Calculated properties

When a-InGaZnO (In:Ga:Zn = 1:1:4) with one O atom replaced by N (at an O site originally bonded to Ga at 1.82 Å, Zn at 1.89 Å, Zn at 1.92 Å, Fermi level at the conduction band minimum, against ½N2 and ½O2) is calculated with HSE06 (remark: a learned potential made the glass; not checked against measurements, and a related check on crystals missed; a single hole may be bound too weakly; one site in one model), the formation energy in charge state 0 is 4.40 eV.
When the gas-phase ion-pair formation e⁻ + Rh(Me-amd)(cod) → Rh(cod)⁺ + Me-amd⁻ + e⁻ (Me-amd: N,N'-dimethylacetamidinato, cod: 1,5-cyclooctadiene) is calculated with r²SCAN-D4//ωB97X-D3(BJ) (remark: not checked against measurements), the thermodynamic threshold (T = 0 K) is 8.15 eV.
When Al divacancy in Al (space group Fm-3m) is calculated with r2SCAN (remark: this method missed its lab check on diffusion in compounds, but not in pure metals), the barrier height for migration is 0.45 eV, the E_f + E_m is 1.90 eV and the diffusion barrier with the lowest metastable state along the pathway as the energy zero is 0.38 eV.
We ran PBEsol on HSE06 geometries on a native silicon interstitial in diamond cubic Si (charge -1, spin 1/2, about C2v symmetry, nucleus: Si with 4 Si at 2.34 to 2.35 Å, 3.98 Å from the atom with the most spin, mean of 4 alike) (remark: probably depends on the cell's size; sensitive to the k-mesh; the isotropic part lacks core polarization) and found that its ²⁹Si a_iso is -37.8 MHz and its axial spin-dipolar term b of the ²⁹Si A-tensor (A∥ = a_iso + 2b) is -0.38 MHz.